Simulation summary

Task: estimate the PBEsol (partly with r²SCAN force constants) + T-matrix and Boltzmann transport result for a S_O center in monoclinic Ga2O3 (threefold O site next to two octahedrally coordinated Ga atoms, charge-neutral defect, isotropic average) (remark: the same calculation in r2SCAN missed its lab check).
Answer: lattice thermal conductivity at 300 K (1e17 defects/cm³) 17.0 W/(m K), lattice thermal conductivity at 300 K (1e18 defects/cm³) 17.0 W/(m K), lattice thermal conductivity at 300 K (1e19 defects/cm³) 16.8 W/(m K), lattice thermal conductivity at 300 K (1e20 defects/cm³) 15.8 W/(m K) and lattice thermal conductivity at 300 K (1e21 defects/cm³) 11.5 W/(m K)

Task: estimate the PBEsol (partly with r²SCAN force constants) + T-matrix and Boltzmann transport result for a Sc_In center in cubic In2O3 (In(C2) site, charge q = 0, n_def = 1e20 cm⁻³) (remark: the same calculation in r2SCAN missed its lab check).
Answer: lattice thermal conductivity at 300 K (with only the defect's mass change) 12.4 W/(m K) and lattice thermal conductivity at 300 K (with only the defect's force-constant change) 12.7 W/(m K)

Task: estimate the HSE06 (partly with r²SCAN force constants) + T-matrix and Boltzmann transport result for a H_O center in alpha-Al2O3 (R-3c) (q = -1, H relaxed into a vacancy–H_i-like complex, phonon–electron scattering omitted, n_def = 1 × 10^20 cm^-3, directional avg.) (remark: the same calculation in r2SCAN missed its lab check on dopants that give free carriers; the defect's scattering is probably a little low).
Answer: lattice thermal conductivity at 300 K (free paths limited by boundaries to 20 nm) 10.7 W/(m K), lattice thermal conductivity at 300 K (free paths limited by boundaries to 100 nm) 16.5 W/(m K) and lattice thermal conductivity at 300 K (free paths limited by boundaries to 1000 nm) 23.7 W/(m K)

Task: estimate the PBEsol (partly with r²SCAN force constants) + T-matrix and Boltzmann transport result for a Nb_Si center in beta-Si3N4 (P6_3/m) (charge state +1, free-carrier scattering neglected, directionally averaged) (remark: the same calculation in r2SCAN missed its lab check on dopants that give free carriers; the defect's scattering is probably a little low; may not be converged in the phonon mesh; rough, as it's largely extrapolated to long waves; this method makes the pure crystal's conductivity far too high).
Answer: lattice thermal conductivity at 300 K (1e21 defects/cm³) 22.4 W/(m K)